Simulation summary

Experimentally, TaAl (phase not stated) has a formation enthalpy of -19.2 kcal/mol (298 K). According to HSE06, TaAl (P-6m2) has a formation energy from the elements of -0.28 eV per atom.
According to HSE06, TlSe-type InGaTe2 (I4/mcm) has a formation energy from the elements of -0.37 eV per atom.
At the HSE06 level, Ta3CN2 (P-62m) (remark: doubtful: it includes the strain energy of another functional's geometry) shows a formation energy from the elements of -0.97 eV per atom.
According to PBEsol, Ca6MgCd3In2 (I4mm) has a formation energy from the elements of -0.37 eV per atom.
At the PBEsol level, Rb2NaMgF6 (Fm-3m) shows a formation energy from the elements of -2.71 eV per atom.
According to GAM, BaSrCdCl6 (Imm2) (remark: doubtful: it includes the strain energy of another functional's geometry) has a formation energy from the elements of -1.94 eV per atom.
At the rev-vdW-DF2 level, CsVS3 (C222_1) (remark: doubtful: it includes the strain energy of another functional's geometry) shows a formation energy from the elements of -1.15 eV per atom.
At the RPA@r2SCAN level, TaTi2Ru3 (P4/mmm) shows a formation energy from the elements of -0.63 eV per atom.